Simulation summary

crystal, system, functional, remark, "infrared intensity (per cell, field normal to the surface) [km/mol]"
"hydroxylated α-cristobalite SiO2(101) (single silanols, 4.9 OH/nm²)", "band of the C-H stretch of CH2 bonded to C and N (the higher in wavenumber of 2 such; one mode per cell) at the reacting site before the step O-Hf(NEtMe)(OH)2* + H2O → O-Hf(OH)3* + HNEtMe (earlier: Hf(NEtMe)4 binds at O-H and loses NEtMe as HNEtMe, then H2O replaces the grafted group's NEtMe with OH, releasing HNEtMe (twice)), A_cell = 1.6 nm²", r²SCAN+rVV10, not checked against measurements, 0.7